Compound  Symmetry  Theory  Result
Y2NiZn16  R3m  r²SCAN  average Bader charge of Y 1.64 e; average Bader charge of Ni -0.38 e; average Bader charge of Zn -0.18 e
FeCo2  Cmcm  r²SCAN  average Bader charge of Fe 0.20 e; average Bader charge of Co -0.10 e
Ba2Mn3O8  C2/m  r2SCAN+U  average Bader charge of Ba 1.61 e; average Bader charge of Mn 1.99 e; average Bader charge of O -1.15 e
PbGdAuTe3  Cmcm  r2SCAN+rVV10  average Bader charge of Pb 0.86 e; average Bader charge of Gd 1.72 e; average Bader charge of Au -0.46 e; average Bader charge of Te -0.71 e
NiRh2In3  P-3m1  r²SCAN  average Bader charge of Ni -0.24 e; average Bader charge of Rh -0.76 e; average Bader charge of In 0.59 e
Ta5Cu4Si4  I4/m  r²SCAN  average Bader charge of Ta 0.95 e; average Bader charge of Cu -0.28 e; average Bader charge of Si -0.91 e
Ni5CuZn3  P-62m  r²SCAN  average Bader charge of Ni -0.14 e; average Bader charge of Cu -0.09 e; average Bader charge of Zn 0.27 e
Na2Tl3InBr6  C2/m  r2SCAN+rVV10  average Bader charge of Na 0.88 e; average Bader charge of Tl 0.66 e; average Bader charge of In 0.72 e; average Bader charge of Br -0.74 e
Mg6Pd16Si7  Fm-3m  r²SCAN  average Bader charge of Mg 1.62 e; average Bader charge of Pd -0.84 e; average Bader charge of Si 0.53 e
Ba6Y2Fe4O15  P2/c  r2SCAN+U  average Bader charge of Ba 1.57 e; average Bader charge of Y 2.20 e; average Bader charge of Fe 1.73 e; average Bader charge of O -1.38 e
La6GeSb5  C2/m  r2SCAN+rVV10  average Bader charge of La 1.57 e; average Bader charge of Ge -1.67 e; average Bader charge of Sb -1.55 e
ScPd2Al3  P6/mmm  r²SCAN  average Bader charge of Sc 1.63 e; average Bader charge of Pd -2.62 e; average Bader charge of Al 1.20 e
Sr3SbAs  P2_1/c  r2SCAN+rVV10  average Bader charge of Sr 1.37 e; average Bader charge of Sb -2.06 e; average Bader charge of As -2.05 e
Er2O2(CN2)  P-3m1  r²SCAN  average Bader charge of Er 2.18 e; average Bader charge of C 1.76 e; average Bader charge of O -1.40 e; average Bader charge of N -1.66 e
LaPd6Ga4  P-6m2  r²SCAN  average Bader charge of La 1.61 e; average Bader charge of Pd -0.52 e; average Bader charge of Ga 0.38 e
MnIn2PaO6  R3  r2SCAN+U  average Bader charge of Mn 1.54 e; average Bader charge of In 1.89 e; average Bader charge of Pa 2.67 e; average Bader charge of O -1.33 e
YScO2S  P2_1/m  r²SCAN  average Bader charge of Y 2.17 e; average Bader charge of Sc 2.04 e; average Bader charge of O -1.39 e; average Bader charge of S -1.44 e
LiMn2F6  C2  r2SCAN+U  average Bader charge of Li 0.93 e; average Bader charge of Mn 1.84 e; average Bader charge of F -0.77 e
La2Pd4InSi3  P-4m2  r²SCAN  average Bader charge of La 1.61 e; average Bader charge of Pd -0.93 e; average Bader charge of In 0.34 e; average Bader charge of Si 0.05 e
Sr2Fe(CO3)F5  P2_1/c  r2SCAN+U  average Bader charge of Sr 1.74 e; average Bader charge of Fe 2.10 e; average Bader charge of C 2.37 e; average Bader charge of O -1.31 e; average Bader charge of F -0.80 e
lead zirconate  R-3  r2SCAN+rVV10  average Bader charge of Pb 1.35 e; average Bader charge of Zr 2.64 e; average Bader charge of O -1.33 e
TiWB3  Cmcm  r²SCAN  average Bader charge of Ti 1.53 e; average Bader charge of W 0.77 e; average Bader charge of B -0.77 e
RhPd14Ga  Amm2  r²SCAN  average Bader charge of Rh 0.00 e; average Bader charge of Pd -0.05 e; average Bader charge of Ga 0.72 e
Mg3Sn4  R-3m  r²SCAN  average Bader charge of Mg 1.51 e; average Bader charge of Sn -1.13 e
ScZr  Cmcm  r²SCAN  average Bader charge of Sc 1.12 e; average Bader charge of Zr -1.12 e
Na2FeN2  Ibam  r²SCAN  average Bader charge of Na 0.84 e; average Bader charge of Fe 1.24 e; average Bader charge of N -1.46 e
CaPt2Al2  I4/mmm  r²SCAN  average Bader charge of Ca 1.45 e; average Bader charge of Pt -2.70 e; average Bader charge of Al 1.97 e
Cd3O2(SO4)  P-1  r²SCAN  average Bader charge of Cd 1.33 e; average Bader charge of S 4.07 e; average Bader charge of O -1.35 e
HfPt6In  P4/mmm  r²SCAN  average Bader charge of Hf 2.01 e; average Bader charge of Pt -0.52 e; average Bader charge of In 1.10 e
Y5Cu4Ag  P4/mmm  r²SCAN  average Bader charge of Y 1.52 e; average Bader charge of Cu -1.53 e; average Bader charge of Ag -1.48 e
Hf2S3  Cc  r²SCAN  average Bader charge of Hf 1.96 e; average Bader charge of S -1.31 e
SrCuScSe3  P2_1/m  r²SCAN  average Bader charge of Sr 1.52 e; average Bader charge of Cu 0.30 e; average Bader charge of Sc 1.81 e; average Bader charge of Se -1.21 e